compound & symmetry & system & functional & remark & highest Γ-point phonon frequency [cm^-1] \\
\hline
Nb4Au & Fmmm & - & PET-OMAD-S (machine-learned potential) & without LO-TO splitting & 200 \\
PbAs2S4 & R-3m & - & DFT-LDA & without LO-TO splitting & 302 \\
Ti-Pd-Pb compound TiPdPb & F$\bar{4}$3m & - & DFT-LDA & without LO-TO splitting & 212 \\
CsRbBa$_{2}$P$_{2}$ (cesium rubidium barium phosphide) & P$\bar{4}$m2 & - & GGA-PBEsol & without LO-TO splitting & 206 \\
Mn-Ni-Ga compound MnNi$_{5}$Ga$_{4}$ & P4/mmm & - & GGA-PBEsol & without LO-TO splitting & 263 \\
Mo-Au compound MoAu$_{7}$ & P$\bar{6}$m2 & - & EAM (force field) & without LO-TO splitting & 144 \\
xenon(II) fluoride (XeF$_{2}$) & I4/mmm & at 8 GPa & rVV10 & without LO-TO splitting & 477 \\
RaSr$_{2}$Hg$_{6}$As$_{6}$ (radium strontium mercury arsenide) & P$\bar{3}$1m & - & PET-MAD-S 1.6 (machine-learned potential) & without LO-TO splitting & 191 \\
La$_{2}$MnCuSi$_{4}$ (lanthanum manganese copper silicide) & Amm2 & - & MACE-MPA-0 (machine-learned potential) & without LO-TO splitting & 335 \\
VCu3 & P63/mmc & - & HISS & not the ground state; without LO-TO splitting & 257 \\
KLi$_{3}$H$_{4}$Se$_{4}$ & P2 & - & PET-OMAD-S (machine-learned potential) & without LO-TO splitting & 2257 \\
Pd-Ag compound Pd$_{8}$Ag & I4/mmm & - & GFN1-xTB (tight binding) & without LO-TO splitting & 177 \\
C10H8Br2F2Sb2Pt & P-1 & - & rVV10 & without LO-TO splitting & 3127 \\
V-Hg compound VHg & R$\bar{3}$m & - & MACE-MPA-0 (machine-learned potential) & not the ground state; without LO-TO splitting & 156 \\
Sr$_{2}$Mg$_{2}$ZnHg$_{3}$Si$_{4}$ & Cm & - & GGA-PBEsol & without LO-TO splitting & 304 \\
Mg$_{2}$ZnO$_{3}$ (magnesium zinc oxide) & I4/mmm & - & GGA-PBEsol & without LO-TO splitting & 558 \\
Pt-Cu-Ga compound Pt$_{3}$Cu$_{3}$Ga$_{2}$ & Pmmm & - & PET-OMat-S (machine-learned potential) & without LO-TO splitting & 205 \\
La$_{3}$GeN & Pm$\bar{3}$m & - & PET-OMat-S (machine-learned potential) & without LO-TO splitting & 335 \\
aluminum bismuth molybdenum nitride AlBi3Mo4N12 & C2 & - & PET-OMAD-S (machine-learned potential) & without LO-TO splitting & 975 \\
K$_{2}$CdTiO$_{4}$ (potassium cadmium titanium oxide) & I$\bar{4}$ & - & GGA-PBEsol & without LO-TO splitting & 747 \\
H$_{8}$P$_{2}$ClF & F$\bar{4}$3m & - & GGA-PBEsol & without LO-TO splitting & 2251 \\
LaCoSnN & P4/nmm & - & MACE-MPA-0 (machine-learned potential) & without LO-TO splitting & 413 \\
C$_{3}$H$_{5}$N$_{5}$ & P2$_{1}$/c & at 4 GPa & rVV10 & without LO-TO splitting & 3135 \\
C$_{42}$F$_{28}$ & P$\bar{1}$ & - & rVV10 & without LO-TO splitting & 1627 \\
Ba$_{2}$TlSbO$_{6}$ & R$\bar{3}$ & - & HSE & without LO-TO splitting & 727 \\
Co-Rh-Al compound CoRhAl$_{5}$ & R3m & - & PET-OMat-S (machine-learned potential) & without LO-TO splitting & 366 \\
NbSn$_{2}$Se$_{2}$Te$_{4}$ & P3m1 & - & rVV10 & without LO-TO splitting & 262 \\
HfWN (hafnium tungsten nitride) & P4/nmm & - & HSE & without LO-TO splitting & 586 \\
MgCd2ZnSe4 & P-42m & - & AM05 & without LO-TO splitting & 287 \\
Ti2RuNi2Si5 & P4/mmm & - & PET-OMat-S (machine-learned potential) & without LO-TO splitting & 407 \\
Hf-Sn compound Hf$_{3}$Sn & Pm$\bar{3}$n & - & GGA-PBEsol & without LO-TO splitting & 208 \\
Pt-Co-Ni compound PtCo$_{4}$Ni$_{3}$ & Pmm2 & - & GGA-PBEsol & without LO-TO splitting & 276 \\